Relaxed structures from a DFT study of ZrCl4 adsorbed on zinc-blende ZnS(110), with one H2S for each top Zn, a third of them split into SH and H

They can include metastable forms and reference structures, such as a clean host or a free molecule. Learned potentials proposed many of the starting structures, and made any amorphous part.

A slab (Cl4H12S36Zn30Zr), relaxed in r2SCAN+rVV10 with the first 24 atoms held:
83
Lattice="11.3905 0 0 0 10.7391 0 0 0 31" pbc="T T F"
S 1.895 3.932 5.009
S 5.694 3.935 5.002
S 9.492 3.94 5
S 1.895 9.301 5.009
S 5.688 9.309 5
S 9.487 9.304 5.002
Zn 0.001 4.998 5.58
Zn 3.793 4.993 5.576
Zn 7.592 4.996 5.572
Zn 3.789 10.368 5.58
Zn 7.589 10.366 5.572
Zn 11.387 10.363 5.576
Zn 5.689 2.686 6.943
Zn 9.492 2.686 6.937
Zn 5.689 8.055 6.937
Zn 9.491 8.056 6.943
Zn 1.89 2.691 6.958
Zn 1.901 8.06 6.958
S 3.791 1.343 7.074
S 7.591 1.341 7.067
S 11.386 1.336 7.069
S -0.001 6.712 7.073
S 3.794 6.706 7.069
S 7.59 6.71 7.067
S 1.894 4.002 8.926
S 5.703 4.011 8.904
S 9.491 4.001 8.913
S 1.884 9.384 8.913
S 5.694 9.369 8.907
S 9.488 9.357 8.928
Zn 3.789 5.352 8.983
Zn 7.611 5.364 8.975
Zn 11.384 5.358 8.988
Zn 3.802 10.716 8.973
Zn 7.597 10.721 8.98
Zn 11.361 10.73 8.974
Zn 5.702 2.606 10.739
Zn 1.894 7.981 10.749
S 3.785 1.332 10.849
S 11.375 1.366 10.83
S 7.596 6.723 10.844
S 7.608 1.309 10.882
Zn 1.897 2.731 10.88
Zn 9.464 2.74 10.871
S 3.802 6.701 10.862
S 11.384 6.677 10.895
Zn 5.693 8.094 10.859
Zn 9.51 8.084 10.888
S 5.635 4.136 12.563
S 1.926 9.529 12.583
Zn 3.994 0.019 12.749
Zn 11.369 5.198 12.713
Zn 7.687 5.358 12.694
Zn 7.644 10.565 12.698
Zn 11.231 10.723 12.657
S 1.877 3.917 12.839
S 9.446 3.937 12.838
Zn 3.582 5.461 12.831
S 5.739 9.303 12.801
S 9.529 9.256 12.868
H 5.571 3.317 13.632
H 1.988 8.722 13.663
H 0.761 2.386 14.038
H 8.286 2.308 14.119
H 6.899 7.794 14.058
H 4.24 7.737 14.24
H 10.919 7.659 14.276
H 3.136 2.225 14.463
S 11.271 1.469 14.568
S 7.803 1.187 14.735
S 4.071 1.276 14.685
H 6.511 1.597 14.743
S 7.419 6.694 14.692
S 11.353 6.479 14.789
S 3.652 6.638 14.762
H 1.3 6.805 14.78
H 6.157 6.277 15.004
H 0.827 0.773 15.241
Cl 1.767 9.614 16.314
Cl 5.738 9.867 16.502
Zr 3.65 0.064 17.145
Cl 3.127 2.289 17.724
Cl 3.663 9.944 19.321

A slab (Cl4H12S36Zn30Zr), relaxed in r2SCAN+rVV10 with the first 24 atoms held:
83
Lattice="11.3905 0 0 0 10.7391 0 0 0 31" pbc="T T F"
S 1.895 3.932 5.009
S 5.694 3.935 5.002
S 9.492 3.94 5
S 1.895 9.301 5.009
S 5.688 9.309 5
S 9.487 9.304 5.002
Zn 0.001 4.998 5.58
Zn 3.793 4.993 5.576
Zn 7.592 4.996 5.572
Zn 3.789 10.368 5.58
Zn 7.589 10.366 5.572
Zn 11.387 10.363 5.576
Zn 5.689 2.686 6.943
Zn 9.492 2.686 6.937
Zn 5.689 8.055 6.937
Zn 9.491 8.056 6.943
Zn 1.89 2.691 6.958
Zn 1.901 8.06 6.958
S 3.791 1.343 7.074
S 7.591 1.341 7.067
S 11.386 1.336 7.069
S -0.001 6.712 7.073
S 3.794 6.706 7.069
S 7.59 6.71 7.067
S 1.894 4.001 8.927
S 5.703 4.011 8.903
S 9.492 4 8.914
S 1.883 9.384 8.916
S 5.693 9.37 8.905
S 9.489 9.359 8.927
Zn 3.788 5.351 8.983
Zn 7.612 5.363 8.973
Zn 11.385 5.359 8.99
Zn 3.801 10.716 8.971
Zn 7.597 10.721 8.979
Zn 11.36 10.732 8.975
Zn 5.704 2.609 10.74
S 3.785 1.334 10.847
S 11.374 1.363 10.835
S 7.598 6.725 10.839
Zn 1.893 7.984 10.755
S 7.608 1.309 10.882
Zn 1.894 2.732 10.883
Zn 9.465 2.74 10.874
S 3.8 6.703 10.86
S 11.386 6.676 10.9
Zn 5.693 8.091 10.852
Zn 9.512 8.083 10.885
S 5.634 4.148 12.556
S 1.931 9.53 12.597
Zn 4.007 0.009 12.735
Zn 11.363 5.196 12.721
Zn 7.686 5.365 12.693
Zn 7.649 10.559 12.692
Zn 11.232 10.721 12.663
S 1.874 3.918 12.839
S 9.439 3.937 12.84
Zn 3.574 5.468 12.832
S 5.744 9.297 12.796
S 9.53 9.25 12.867
H 5.58 3.333 13.629
H 1.996 8.713 13.671
H 8.278 2.295 14.134
H 0.737 2.372 14.099
H 6.89 7.799 14.055
H 3.151 2.305 14.332
H 4.227 7.738 14.271
H 10.933 7.651 14.289
S 4.065 1.352 14.629
S 11.216 1.46 14.569
S 7.785 1.173 14.738
H 6.496 1.585 14.718
S 7.412 6.7 14.69
S 11.354 6.466 14.799
S 3.644 6.629 14.771
H 1.305 6.782 14.791
H 6.151 6.279 14.999
H 0.717 0.774 15.316
Cl 1.725 9.541 16.41
Cl 5.502 9.903 16.419
Zr 3.464 0.273 17.032
Cl 2.393 2.396 17.235
Cl 3.791 10.729 19.331

A slab (Cl4H12S36Zn30Zr), relaxed in r2SCAN+rVV10 with the first 24 atoms held:
83
Lattice="11.3905 0 0 0 10.7391 0 0 0 31" pbc="T T F"
S 1.895 3.932 5.009
S 5.694 3.935 5.002
S 9.492 3.94 5
S 1.895 9.301 5.009
S 5.688 9.309 5
S 9.487 9.304 5.002
Zn 0.001 4.998 5.58
Zn 3.793 4.993 5.576
Zn 7.592 4.996 5.572
Zn 3.789 10.368 5.58
Zn 7.589 10.366 5.572
Zn 11.387 10.363 5.576
Zn 5.689 2.686 6.943
Zn 9.492 2.686 6.937
Zn 5.689 8.055 6.937
Zn 9.491 8.056 6.943
Zn 1.89 2.691 6.958
Zn 1.901 8.06 6.958
S 3.791 1.343 7.074
S 7.591 1.341 7.067
S 11.386 1.336 7.069
S -0.001 6.712 7.073
S 3.794 6.706 7.069
S 7.59 6.71 7.067
S 1.893 4.001 8.921
S 5.705 4.01 8.908
S 9.49 3.988 8.923
S 1.886 9.386 8.911
S 5.69 9.367 8.915
S 9.486 9.37 8.916
Zn 3.79 5.344 8.972
Zn 7.615 5.36 8.968
Zn 11.38 5.352 8.984
Zn 3.803 10.725 8.986
Zn 7.589 10.724 8.98
Zn 11.365 10.735 8.98
Zn 1.886 7.972 10.738
S 11.382 1.355 10.848
Zn 5.692 2.615 10.75
S 3.802 6.699 10.848
S 7.604 6.734 10.827
S 3.786 1.334 10.867
S 7.593 1.309 10.885
Zn 1.892 2.73 10.877
Zn 9.469 2.715 10.882
S 11.37 6.679 10.885
Zn 5.691 8.096 10.87
Zn 9.515 8.108 10.873
S 5.656 4.162 12.587
S 1.953 9.502 12.565
Zn 11.296 -0.001 12.706
Zn 11.345 5.187 12.695
Zn 3.581 5.377 12.746
Zn 7.742 5.355 12.656
Zn 7.619 10.565 12.695
Zn 4.006 0.074 12.821
S 1.849 3.92 12.826
S 5.719 9.286 12.829
S 9.539 9.309 12.839
S 9.447 3.89 12.861
H 2.018 8.677 13.631
H 5.575 3.364 13.673
H 6.835 7.758 14.042
H 0.607 2.458 14.063
H 10.694 7.673 14.114
H 8.101 2.296 14.236
H 4.464 7.611 14.406
S 7.72 6.843 14.565
S 0.197 1.318 14.702
S 3.893 1.339 14.705
H 6.309 1.481 14.716
S 11.178 6.555 14.733
S 3.529 6.67 14.663
H 1.077 6.968 14.739
S 7.635 1.131 14.761
H 1.517 1.008 14.92
H 6.781 6.149 15.248
H 4.286 0.347 15.528
Cl 5.829 4.259 16.339
Cl 1.881 4.606 16.58
Zr 3.993 5.536 17.138
Cl 4.621 7.772 17.6
Cl 3.988 4.807 19.364

A slab (Cl4H12S36Zn30Zr), relaxed in r2SCAN+rVV10 with the first 24 atoms held:
83
Lattice="11.3905 0 0 0 10.7391 0 0 0 31" pbc="T T F"
S 1.895 3.932 5.009
S 5.694 3.935 5.002
S 9.492 3.94 5
S 1.895 9.301 5.009
S 5.688 9.309 5
S 9.487 9.304 5.002
Zn 0.001 4.998 5.58
Zn 3.793 4.993 5.576
Zn 7.592 4.996 5.572
Zn 3.789 10.368 5.58
Zn 7.589 10.366 5.572
Zn 11.387 10.363 5.576
Zn 5.689 2.686 6.943
Zn 9.492 2.686 6.937
Zn 5.689 8.055 6.937
Zn 9.491 8.056 6.943
Zn 1.89 2.691 6.958
Zn 1.901 8.06 6.958
S 3.791 1.343 7.074
S 7.591 1.341 7.067
S 11.386 1.336 7.069
S -0.001 6.712 7.073
S 3.794 6.706 7.069
S 7.59 6.71 7.067
S 1.894 4.001 8.921
S 5.706 4.01 8.908
S 9.491 3.988 8.923
S 1.887 9.385 8.911
S 5.691 9.367 8.916
S 9.487 9.37 8.916
Zn 3.791 5.344 8.972
Zn 7.616 5.36 8.968
Zn 11.38 5.351 8.984
Zn 3.804 10.725 8.986
Zn 7.59 10.724 8.98
Zn 11.366 10.734 8.98
Zn 1.888 7.971 10.738
S 11.385 1.354 10.848
Zn 5.694 2.615 10.751
S 3.805 6.698 10.849
S 7.606 6.734 10.826
S 3.788 1.333 10.868
S 7.594 1.308 10.885
Zn 1.894 2.729 10.878
Zn 9.471 2.713 10.882
S 11.371 6.679 10.885
Zn 5.693 8.095 10.87
Zn 9.516 8.109 10.873
S 5.659 4.162 12.585
S 1.955 9.499 12.566
Zn 11.348 5.186 12.694
Zn 3.585 5.378 12.748
Zn 7.746 5.354 12.654
Zn 7.619 10.564 12.694
Zn 11.298 10.737 12.706
Zn 4.008 0.072 12.821
S 1.852 3.921 12.826
S 5.72 9.284 12.832
S 9.54 9.309 12.838
S 9.449 3.889 12.861
H 2.023 8.674 13.632
H 5.579 3.366 13.673
H 6.835 7.754 14.038
H 0.597 2.457 14.069
H 10.697 7.675 14.113
H 8.108 2.296 14.232
H 4.469 7.59 14.443
S 7.719 6.84 14.565
S 0.203 1.311 14.706
S 3.892 1.343 14.701
H 6.314 1.487 14.714
S 11.176 6.555 14.732
S 3.523 6.654 14.677
H 1.076 6.965 14.745
S 7.638 1.133 14.759
H 1.528 1.012 14.914
H 6.778 6.142 15.242
H 4.282 0.355 15.528
Cl 5.826 4.273 16.326
Cl 1.833 4.559 16.56
Zr 3.941 5.468 17.15
Cl 4.438 7.705 17.72
Cl 3.969 4.618 19.333

A slab (Cl4H12S36Zn30Zr), relaxed in r2SCAN+rVV10 with the first 24 atoms held:
83
Lattice="11.3905 0 0 0 10.7391 0 0 0 31" pbc="T T F"
S 1.895 3.932 5.009
S 5.694 3.935 5.002
S 9.492 3.94 5
S 1.895 9.301 5.009
S 5.688 9.309 5
S 9.487 9.304 5.002
Zn 0.001 4.998 5.58
Zn 3.793 4.993 5.576
Zn 7.592 4.996 5.572
Zn 3.789 10.368 5.58
Zn 7.589 10.366 5.572
Zn 11.387 10.363 5.576
Zn 5.689 2.686 6.943
Zn 9.492 2.686 6.937
Zn 5.689 8.055 6.937
Zn 9.491 8.056 6.943
Zn 1.89 2.691 6.958
Zn 1.901 8.06 6.958
S 3.791 1.343 7.074
S 7.591 1.341 7.067
S 11.386 1.336 7.069
S -0.001 6.712 7.073
S 3.794 6.706 7.069
S 7.59 6.71 7.067
S 5.704 4.018 8.892
S 9.489 3.999 8.913
S 1.876 9.375 8.914
S 5.689 9.367 8.911
S 9.491 9.36 8.923
Zn 11.362 0.002 8.978
S 1.892 3.991 8.967
Zn 3.786 5.342 8.976
Zn 11.384 5.348 8.987
Zn 7.612 5.362 8.971
Zn 3.792 10.708 8.957
Zn 7.595 10.724 8.985
Zn 5.696 2.641 10.742
Zn 1.891 7.931 10.723
S 3.777 1.366 10.799
S 11.369 1.387 10.833
S 7.59 6.714 10.842
S 7.602 1.347 10.866
Zn 9.463 2.77 10.896
S 11.386 6.627 10.919
S 3.803 6.667 10.866
Zn 5.69 8.083 10.861
Zn 9.514 8.055 10.861
Zn 1.882 2.727 10.95
S 1.948 9.491 12.514
S 5.617 4.159 12.586
Zn 11.268 10.661 12.584
Zn 3.977 0.012 12.65
Zn 7.684 5.365 12.706
Zn 7.665 10.614 12.669
Zn 11.323 5.207 12.823
S 9.513 9.267 12.802
S 5.757 9.352 12.77
S 9.423 3.933 12.878
Zn 3.58 5.467 12.881
S 1.867 3.895 12.998
H 5.547 3.317 13.64
H 2.041 8.698 13.606
H 4.194 7.914 13.885
H 6.968 7.825 14.042
H 11.059 7.86 14.019
H 8.42 2.259 14.212
S 3.967 1.436 14.444
Cl 0.07 1.095 14.559
S 3.66 6.918 14.627
H 6.583 1.637 14.724
S 7.394 6.705 14.701
S 11.273 6.718 14.722
S 7.842 1.141 14.754
H 1.24 6.88 14.793
H 6.092 6.363 14.941
H 4.318 0.537 15.408
Zr 1.858 2.669 15.58
Cl 11.386 3.954 16.299
H 4.643 8.638 16.309
Cl 3.474 4.219 16.362
S 5.423 9.625 16.796
Cl 2.073 1.129 17.351
H 4.524 9.957 17.737

A slab (Cl4H12S36Zn30Zr), relaxed in r2SCAN+rVV10 with the first 24 atoms held:
83
Lattice="11.3905 0 0 0 10.7391 0 0 0 31" pbc="T T F"
S 1.895 3.932 5.009
S 5.694 3.935 5.002
S 9.492 3.94 5
S 1.895 9.301 5.009
S 5.688 9.309 5
S 9.487 9.304 5.002
Zn 0.001 4.998 5.58
Zn 3.793 4.993 5.576
Zn 7.592 4.996 5.572
Zn 3.789 10.368 5.58
Zn 7.589 10.366 5.572
Zn 11.387 10.363 5.576
Zn 5.689 2.686 6.943
Zn 9.492 2.686 6.937
Zn 5.689 8.055 6.937
Zn 9.491 8.056 6.943
Zn 1.89 2.691 6.958
Zn 1.901 8.06 6.958
S 3.791 1.343 7.074
S 7.591 1.341 7.067
S 11.386 1.336 7.069
S -0.001 6.712 7.073
S 3.794 6.706 7.069
S 7.59 6.71 7.067
S 1.888 4.002 8.925
S 5.696 4.021 8.896
S 1.886 9.377 8.923
S 5.693 9.36 8.915
S 9.494 9.359 8.913
S 9.49 3.989 8.954
Zn 3.78 5.352 8.982
Zn 7.608 5.356 8.973
Zn 11.381 5.351 8.983
Zn 3.803 10.718 8.974
Zn 7.598 10.712 8.957
Zn 11.367 10.737 8.983
Zn 1.894 7.949 10.749
S 7.606 1.349 10.817
S 0 1.368 10.847
S 3.782 1.391 10.814
Zn 5.71 2.657 10.758
Zn 9.507 8.056 10.846
Zn 9.488 2.716 10.925
Zn 1.884 2.786 10.918
S 11.376 6.643 10.902
S 3.798 6.661 10.885
S 7.596 6.696 10.853
Zn 5.673 8.059 10.857
Zn 7.621 10.55 12.539
S 5.68 4.146 12.617
S 1.905 9.519 12.562
Zn 3.926 0.038 12.655
Zn 11.157 0.016 12.684
Zn 0.031 5.209 12.784
Zn 7.7 5.383 12.755
S 9.467 9.256 12.789
S 5.681 9.355 12.757
S 1.876 3.884 12.913
Zn 3.568 5.402 12.875
S 9.471 3.915 12.974
H 2.099 8.708 13.628
H 5.793 3.332 13.685
H 6.955 7.912 13.919
H 11.272 7.891 13.872
H 4.257 7.766 14.036
Cl 7.486 1.248 14.412
S 3.83 1.409 14.623
S 11.345 6.785 14.643
S 7.505 6.878 14.626
S 11.342 1.166 14.673
S 3.686 6.746 14.716
H 1.323 6.838 14.76
H 2.5 1.31 14.88
H 6.272 6.442 14.993
H 10.976 0.11 15.423
H 4.221 0.433 15.516
Zr 9.291 2.717 15.551
Cl 7.425 4.094 16.13
H 6.409 9.865 16.096
H 4.954 8.574 16.276
Cl 10.978 4.165 16.361
S 5.359 9.688 16.918
Cl 9.207 1.263 17.4

A slab (Cl4H12S36Zn30Zr), relaxed in r2SCAN+rVV10 with the first 24 atoms held:
83
Lattice="11.3905 0 0 0 10.7391 0 0 0 31" pbc="T T F"
S 1.895 3.932 5.009
S 5.694 3.935 5.002
S 9.492 3.94 5
S 1.895 9.301 5.009
S 5.688 9.309 5
S 9.487 9.304 5.002
Zn 0.001 4.998 5.58
Zn 3.793 4.993 5.576
Zn 7.592 4.996 5.572
Zn 3.789 10.368 5.58
Zn 7.589 10.366 5.572
Zn 11.387 10.363 5.576
Zn 5.689 2.686 6.943
Zn 9.492 2.686 6.937
Zn 5.689 8.055 6.937
Zn 9.491 8.056 6.943
Zn 1.89 2.691 6.958
Zn 1.901 8.06 6.958
S 3.791 1.343 7.074
S 7.591 1.341 7.067
S 11.386 1.336 7.069
S -0.001 6.712 7.073
S 3.794 6.706 7.069
S 7.59 6.71 7.067
S 1.894 4.002 8.926
S 5.702 4.011 8.904
S 9.49 4.001 8.913
S 1.884 9.384 8.913
S 5.693 9.369 8.907
S 9.488 9.357 8.928
Zn 3.788 5.351 8.982
Zn 7.61 5.364 8.974
Zn 11.384 5.358 8.988
Zn 3.802 10.717 8.974
Zn 7.597 10.72 8.979
Zn 11.361 10.73 8.973
Zn 5.702 2.606 10.739
Zn 1.894 7.981 10.749
S 11.374 1.366 10.829
S 7.595 6.723 10.844
S 3.784 1.333 10.851
S 7.608 1.31 10.882
Zn 1.896 2.731 10.881
Zn 9.464 2.74 10.871
S 3.8 6.7 10.862
S 11.384 6.677 10.896
Zn 5.691 8.093 10.858
Zn 9.508 8.083 10.887
S 5.635 4.135 12.565
S 1.923 9.529 12.582
Zn 11.37 5.198 12.714
Zn 7.687 5.358 12.694
Zn 7.642 10.565 12.696
Zn 11.228 10.724 12.657
Zn 3.99 0.019 12.751
S 1.877 3.916 12.841
S 9.447 3.937 12.838
Zn 3.581 5.459 12.832
S 5.737 9.304 12.799
S 9.526 9.256 12.868
H 5.572 3.313 13.633
H 1.987 8.721 13.662
H 0.758 2.384 14.038
H 8.279 2.31 14.118
H 6.896 7.797 14.052
H 4.241 7.738 14.231
H 10.915 7.662 14.27
H 3.13 2.206 14.492
S 11.266 1.47 14.567
S 7.801 1.187 14.734
S 4.072 1.26 14.699
H 6.508 1.593 14.746
S 7.419 6.699 14.688
S 11.351 6.484 14.786
S 3.651 6.643 14.758
H 1.296 6.813 14.777
H 6.159 6.281 15.004
H 0.82 0.77 15.238
Cl 1.761 9.618 16.31
Cl 5.764 9.834 16.491
Zr 3.676 0.012 17.156
Cl 3.234 2.231 17.803
Cl 3.67 9.812 19.299

A slab (Cl4H12S36Zn30Zr), relaxed in r2SCAN+rVV10 with the first 24 atoms held:
83
Lattice="11.3905 0 0 0 10.7391 0 0 0 31" pbc="T T F"
S 1.895 3.932 5.009
S 5.694 3.935 5.002
S 9.492 3.94 5
S 1.895 9.301 5.009
S 5.688 9.309 5
S 9.487 9.304 5.002
Zn 0.001 4.998 5.58
Zn 3.793 4.993 5.576
Zn 7.592 4.996 5.572
Zn 3.789 10.368 5.58
Zn 7.589 10.366 5.572
Zn 11.387 10.363 5.576
Zn 5.689 2.686 6.943
Zn 9.492 2.686 6.937
Zn 5.689 8.055 6.937
Zn 9.491 8.056 6.943
Zn 1.89 2.691 6.958
Zn 1.901 8.06 6.958
S 3.791 1.343 7.074
S 7.591 1.341 7.067
S 11.386 1.336 7.069
S -0.001 6.712 7.073
S 3.794 6.706 7.069
S 7.59 6.71 7.067
S 1.892 4.019 8.899
S 5.707 4.013 8.902
S 9.485 4.002 8.922
S 1.884 9.375 8.918
S 5.697 9.361 8.919
S 9.487 9.355 8.929
Zn 3.797 5.354 8.983
Zn 7.61 5.377 8.986
Zn 11.373 5.364 8.994
Zn 3.805 10.706 8.971
Zn 7.597 10.719 8.978
Zn 11.36 10.722 8.967
Zn 5.703 2.596 10.726
Zn 1.895 7.954 10.748
S 3.786 1.326 10.842
S 11.37 1.367 10.816
Zn 1.9 2.717 10.815
S 7.613 1.311 10.879
Zn 9.467 2.749 10.89
S 3.81 6.691 10.87
S 7.594 6.737 10.86
S 11.37 6.68 10.906
Zn 5.684 8.108 10.893
Zn 9.505 8.101 10.903
S 5.663 4.124 12.547
S 1.935 9.509 12.559
Zn 11.249 10.686 12.61
S 1.87 3.936 12.743
Zn 11.36 5.224 12.746
Zn 7.701 5.365 12.707
Zn 7.622 10.564 12.682
Zn 3.966 0.05 12.785
Zn 3.614 5.441 12.838
S 5.71 9.323 12.84
S 9.452 3.93 12.871
S 9.521 9.28 12.885
H 5.635 3.322 13.63
H 1.949 8.795 13.705
H 1.034 2.426 13.824
H 3.417 2.534 14.079
H 6.965 7.784 14.084
H 8.153 2.307 14.175
H 4.146 7.7 14.294
H 11.115 7.651 14.4
S 0.404 1.367 14.523
S 3.945 1.426 14.644
S 7.395 6.653 14.718
S 7.739 1.147 14.761
H 6.43 1.511 14.834
H 10.71 2.117 14.808
S 3.718 6.528 14.808
H 6.083 6.298 14.947
S 0.054 6.421 14.852
H 1.419 6.65 14.876
Cl 2.246 9.624 16.126
Cl 2.125 3.594 16.457
Zr 2.249 1.211 16.842
Cl 0.236 1.061 18.054
Cl 3.97 1.118 18.41

A slab (Cl4H12S36Zn30Zr), relaxed in r2SCAN+rVV10 with the first 24 atoms held:
83
Lattice="11.3905 0 0 0 10.7391 0 0 0 31" pbc="T T F"
S 1.895 3.932 5.009
S 5.694 3.935 5.002
S 9.492 3.94 5
S 1.895 9.301 5.009
S 5.688 9.309 5
S 9.487 9.304 5.002
Zn 0.001 4.998 5.58
Zn 3.793 4.993 5.576
Zn 7.592 4.996 5.572
Zn 3.789 10.368 5.58
Zn 7.589 10.366 5.572
Zn 11.387 10.363 5.576
Zn 5.689 2.686 6.943
Zn 9.492 2.686 6.937
Zn 5.689 8.055 6.937
Zn 9.491 8.056 6.943
Zn 1.89 2.691 6.958
Zn 1.901 8.06 6.958
S 3.791 1.343 7.074
S 7.591 1.341 7.067
S 11.386 1.336 7.069
S -0.001 6.712 7.073
S 3.794 6.706 7.069
S 7.59 6.71 7.067
S 1.893 4.001 8.927
S 5.702 4.011 8.903
S 9.492 3.999 8.914
S 1.882 9.383 8.916
S 5.693 9.369 8.906
S 9.488 9.358 8.927
Zn 3.787 5.352 8.983
Zn 7.611 5.362 8.973
Zn 11.384 5.359 8.99
Zn 3.8 10.715 8.972
Zn 7.596 10.721 8.98
Zn 11.36 10.731 8.974
Zn 5.703 2.607 10.737
S 3.784 1.334 10.847
S 11.373 1.362 10.834
S 7.596 6.724 10.839
Zn 1.893 7.984 10.755
S 7.607 1.308 10.883
Zn 1.892 2.731 10.883
Zn 9.463 2.739 10.874
S 3.799 6.702 10.861
S 11.384 6.677 10.899
Zn 5.691 8.091 10.854
Zn 9.51 8.083 10.885
S 5.634 4.144 12.555
S 1.927 9.532 12.597
Zn 4.003 0.013 12.738
Zn 11.361 5.196 12.719
Zn 7.685 5.363 12.692
Zn 7.644 10.559 12.695
Zn 11.229 10.721 12.663
S 1.871 3.917 12.84
S 9.438 3.936 12.84
Zn 3.573 5.462 12.832
S 5.739 9.297 12.798
S 9.527 9.251 12.867
H 5.581 3.325 13.626
H 1.992 8.72 13.674
H 8.259 2.293 14.142
H 0.739 2.366 14.112
H 6.884 7.794 14.061
H 3.141 2.304 14.333
H 10.923 7.65 14.285
H 4.227 7.733 14.263
S 4.056 1.353 14.634
S 11.204 1.462 14.569
S 7.772 1.168 14.744
H 6.48 1.575 14.726
S 7.41 6.695 14.692
S 11.351 6.467 14.796
S 3.64 6.627 14.768
H 1.301 6.787 14.785
H 6.151 6.271 15.003
H 0.689 0.769 15.328
Cl 1.699 9.531 16.401
Cl 5.491 9.899 16.428
Zr 3.442 0.254 17.031
Cl 2.376 2.376 17.245
Cl 3.744 10.683 19.33

A slab (Cl4H12S36Zn30Zr), relaxed in r2SCAN+rVV10 with the first 24 atoms held:
83
Lattice="11.3905 0 0 0 10.7391 0 0 0 31" pbc="T T F"
S 1.895 3.932 5.009
S 5.694 3.935 5.002
S 9.492 3.94 5
S 1.895 9.301 5.009
S 5.688 9.309 5
S 9.487 9.304 5.002
Zn 0.001 4.998 5.58
Zn 3.793 4.993 5.576
Zn 7.592 4.996 5.572
Zn 3.789 10.368 5.58
Zn 7.589 10.366 5.572
Zn 11.387 10.363 5.576
Zn 5.689 2.686 6.943
Zn 9.492 2.686 6.937
Zn 5.689 8.055 6.937
Zn 9.491 8.056 6.943
Zn 1.89 2.691 6.958
Zn 1.901 8.06 6.958
S 3.791 1.343 7.074
S 7.591 1.341 7.067
S 11.386 1.336 7.069
S -0.001 6.712 7.073
S 3.794 6.706 7.069
S 7.59 6.71 7.067
S 1.892 4.001 8.92
S 5.703 4.011 8.905
S 9.489 3.986 8.927
S 1.888 9.386 8.913
S 5.694 9.366 8.916
S 9.486 9.37 8.915
Zn 3.789 5.345 8.973
Zn 7.615 5.36 8.969
Zn 11.378 5.35 8.98
Zn 3.806 10.722 8.983
Zn 7.592 10.726 8.983
Zn 11.363 10.733 8.98
Zn 5.697 2.612 10.743
Zn 1.889 7.977 10.745
S 7.602 6.732 10.826
S 3.791 1.329 10.864
S 7.594 1.309 10.89
S 11.379 1.349 10.852
Zn 1.896 2.711 10.863
Zn 9.469 2.714 10.89
S 3.804 6.699 10.853
S 11.368 6.691 10.87
Zn 5.694 8.101 10.876
Zn 9.503 8.12 10.884
S 5.678 4.154 12.585
S 1.947 9.508 12.57
Zn 11.338 5.196 12.654
Zn 3.607 5.364 12.736
Zn 7.759 5.371 12.665
Zn 7.622 10.555 12.699
Zn 11.265 10.707 12.696
Zn 4.01 0.09 12.834
S 1.849 3.929 12.801
S 5.71 9.284 12.835
S 9.459 3.896 12.873
S 9.52 9.285 12.856
H 5.606 3.337 13.658
H 1.999 8.706 13.651
H 0.7 2.41 14.042
H 6.878 7.789 14.046
H 8.051 2.28 14.274
H 3.347 2.362 14.251
H 4.454 7.596 14.436
S 7.732 6.849 14.576
S 0.159 1.326 14.687
S 3.57 6.607 14.697
S 11.251 6.62 14.672
H 1.202 6.854 14.689
S 7.625 1.097 14.781
S 3.941 1.264 14.766
H 6.287 1.419 14.775
H 1.411 0.894 15.012
H 6.754 6.183 15.225
H 0.03 5.574 15.508
Cl 5.958 4.148 16.365
Cl 2.087 4.411 16.584
Zr 4.163 5.476 17.131
Cl 4.966 7.676 17.487
Cl 4.069 4.898 19.397

A slab (Cl4H12S36Zn30Zr), relaxed in r2SCAN+rVV10 with the first 24 atoms held:
83
Lattice="11.3905 0 0 0 10.7391 0 0 0 31" pbc="T T F"
S 1.895 3.932 5.009
S 5.694 3.935 5.002
S 9.492 3.94 5
S 1.895 9.301 5.009
S 5.688 9.309 5
S 9.487 9.304 5.002
Zn 0.001 4.998 5.58
Zn 3.793 4.993 5.576
Zn 7.592 4.996 5.572
Zn 3.789 10.368 5.58
Zn 7.589 10.366 5.572
Zn 11.387 10.363 5.576
Zn 5.689 2.686 6.943
Zn 9.492 2.686 6.937
Zn 5.689 8.055 6.937
Zn 9.491 8.056 6.943
Zn 1.89 2.691 6.958
Zn 1.901 8.06 6.958
S 3.791 1.343 7.074
S 7.591 1.341 7.067
S 11.386 1.336 7.069
S -0.001 6.712 7.073
S 3.794 6.706 7.069
S 7.59 6.71 7.067
S 1.893 4.002 8.921
S 5.707 4.007 8.903
S 9.485 3.991 8.925
S 1.877 9.383 8.909
S 5.695 9.373 8.914
S 9.491 9.361 8.925
Zn 11.36 0.003 8.984
Zn 3.794 5.342 8.973
Zn 11.376 5.35 8.986
Zn 7.611 5.368 8.978
Zn 3.798 10.712 8.971
Zn 7.6 10.72 8.977
Zn 5.698 2.595 10.733
Zn 1.88 7.942 10.715
S 3.779 1.327 10.847
S 3.819 6.718 10.831
S 7.588 6.743 10.842
S 7.607 1.307 10.881
S 11.38 1.353 10.86
Zn 1.89 2.73 10.877
Zn 9.473 2.728 10.893
S 11.367 6.657 10.899
Zn 5.692 8.128 10.887
Zn 9.514 8.09 10.884
S 5.634 4.145 12.54
S 1.94 9.456 12.553
Zn 11.339 5.172 12.735
Zn 7.696 5.35 12.664
Zn 7.651 10.575 12.692
Zn 11.285 10.665 12.664
Zn 3.941 0.011 12.758
S 1.88 3.955 12.805
Zn 3.572 5.477 12.772
S 9.423 3.915 12.863
S 5.723 9.338 12.85
S 9.526 9.262 12.865
H 5.573 3.351 13.627
H 1.999 8.664 13.646
H 2.974 2.358 13.884
H 6.903 7.784 14.048
H 8.396 2.262 14.201
H 10.879 7.67 14.25
H 4.283 7.699 14.298
Cl 0.123 1.254 14.587
S 3.728 1.447 14.585
H 6.562 1.665 14.734
S 3.656 6.591 14.747
S 7.425 6.684 14.676
S 7.812 1.157 14.765
S 11.282 6.489 14.787
H 1.223 6.801 14.809
H 6.165 6.253 14.97
H 2.996 4.148 15.969
S 1.752 3.784 16.337
Cl 1.825 9.329 16.262
Zr 1.87 0.936 16.48
H 2.015 3.962 17.646
Cl 3.663 1.142 18.005
Cl 0.125 1.419 18.005
